Simulation summary

At the HSE06 on r²SCAN geometries level, a Zn atom (bonded to 4 O; 3.34 Å from the defect) at an O vacancy holding one H (charge -1; as H on metal; the missing O was bonded to 1 In, 2 Ga and 1 Zn; nearest metals Ga at 2.0 Å, Zn at 2.0 Å, Ga at 2.2 Å, In at 2.4 Å and Zn at 3.3 Å) in glassy InGaZnO₄ (remark: such values missed their lab check; a learned potential made the glass; it may ionize in a larger cell; metals trap two of the electrons, and in HSE06 such forms are almost never as stable as charge +1) shows a quadrupole coupling C_Q of ⁶⁷Zn of -22.4 MHz.